We ran r²SCAN on hexagonal Gd6FeSb2 (space group #189) and found that its formation energy is -0.68 eV/atom.

When the tetragonal SrRu2Ga2C(001) surface (space group #123) is calculated with r²SCAN, the work function is 2.29 eV.

We ran r²SCAN on the orthorhombic ZrCoNi(101) surface (space group #74) and found that its surface energy is 2.23 J/m2.

We ran r²SCAN on the (113) surface of MgPd2Sn2 (space group Pmmn) and found that its work function is 4.36 eV.

When hexagonal Zn2Sn3O8 (space group #186) is calculated with HSE06, the complexity factor of the electrons in HSE06 is 1, the electron mass in HSE06, in the lightest direction is 0.25 mₑ, the electron mass in HSE06, in the heaviest direction is 0.30 mₑ, the least vertical distance from the electrons' band to the next, near its edge, in HSE06 is 2.02 eV, the assured complexity factor of the electrons in HSE06 is 1 and the assured density-of-states mass of the electrons in HSE06 is 0.27 mₑ.

We ran r²SCAN on orthorhombic Zr2AlSi (space group #38) and found that its formation energy is -0.79 eV/atom.

When a neutral silicon-site vacancy in tetragonal ordered Ge0.25Si0.75 (space group #115) is calculated with r²SCAN, the change of the net moment by a vacancy is 1.88 μB.

We ran r2SCAN+rVV10 on the monoclinic V3Si2O8(100) surface (space group #14) and found that its ionization potential is 4.90 eV.

We ran r2SCAN+U on the triclinic Fe7Al(PO4)8(10-2) surface (space group #1) and found that its surface energy is 0.49 J/m2.

We ran r2SCAN+rVV10 on η2-CuAl and found that its magnetic moment is 0.00 μB/atom.

We ran r²SCAN on the orthorhombic Y3Ni(110) surface (space group #62) and found that its work function is 3.31 eV.

When rhombohedral Mn3PdO8 (space group #166) is calculated with r2SCAN+U+rVV10 (remark: the magnetic order is undecided), the magnetic moment is 0.75 μB/atom.

When Sr2MgPt7P3 (space group I-4m2) is calculated with r²SCAN, the calculated band gap is 0.00 eV.

When rhombohedral Ti2Ta2In (space group #166) is calculated with r²SCAN, the volume is 18.2 Å³/atom.

When NaTi2(PO4)3 (space group R-3c) (no spin) is calculated with HSE06, the calculated least direct gap is 4.38 eV and the density is 2.94 g/cm³.

We ran r2SCAN, against HSE06's band edges on a substitutional titanium impurity at the zirconium site in polar orthorhombic ZrO2 and found that its defect's donor level, below the conduction-band bottom is 4.61 eV, its defect's acceptor level, above the valence-band top is 4.01 eV, its defect's deepest level, from the nearer band edge is 1.48 eV, its peak of the defect's emission is 3.12 eV and its defect's classical barrier to capture is 2.71 eV.

When breyite (CaSiO3) (space group #2) is calculated with DD-r2SCANH, the excess of the least direct gap over the band gap by DD-r2SCANH is 0.00 eV.

When V4Ge2C (space group Pmma) is calculated with r²SCAN, the formation energy is -0.31 eV/atom.

When orthorhombic YAu (space group #63) is calculated with RPA on RPBE's orbitals, for r2SCAN+rVV10's lowest face, the surface energy by the RPA is 1.26 J/m².

When tetragonal BaAu2S2 (space group #141) is calculated with r2SCAN+rVV10, the magnetic moment is 0.00 μB/atom.

When tetragonal SmPtGa3 (space group #119) is calculated with r²SCAN, the formation energy is -0.81 eV/atom.

We ran r²SCAN on a neutral iron-site vacancy in tetragonal HoFe2Ge2 (space group #139) (Fe-rich) and found that its formation energy is 1.00 eV.

When MgSiAsP (space group I212121) is calculated with HSE06, the calculated band gap is 1.89 eV.

When interstitial Cu in Sr3Ga4O9 (space group P-1) is calculated with r2SCAN, against HSE06's band edges, the defect's donor level, below the conduction-band bottom is 0.27 eV, the defect's acceptor level, above the valence-band top is 4.36 eV and the defect's deepest level, from the nearer band edge is 1.11 eV.

When the triclinic HfWO4(100) surface (space group #2) is calculated with r²SCAN, the surface energy is 1.56 J/m2.

When tetragonal SrCuF4 (space group #140) is calculated with r2SCAN+U+rVV10, the magnetic moment is 0.00 μB/atom.

We ran r²SCAN on the cubic HoCd(110) surface (space group #221) and found that its work function is 3.75 eV.

We ran r²SCAN on orthorhombic BaGe2O5 (space group #64) and found that its bulk modulus is 113 GPa.

We ran r²SCAN on cubic ZrW2 (space group #227) and found that its energy of the cheapest swap of two unlike atoms is 2.59 eV.

We ran r2SCAN+U on orthorhombic NbV3O8 (space group #65) and found that its volume is 10.4 Å³/atom.

We ran r2SCAN+rVV10 on orthorhombic Li2HgSiSe4 (space group #31) and found that its bulk modulus is 38 GPa.

We ran a calculation of effective masses (r2SCAN on HSE06's structure, without spin-orbit coupling) on monoclinic CdZn2S3 (space group #9) and found that its distance from the electrons' edge to the other spin's is 0.00 eV, its electrons' distance to the next band at their edge is 1.46 eV, its holes' least distance to the next band, among the states near their edge is 0.00 eV, its hole mass in the lightest direction is 0.76 mₑ, its hole mass in the heaviest direction is 1.02 mₑ and its distance from the holes' edge to the other spin's is 0.00 eV.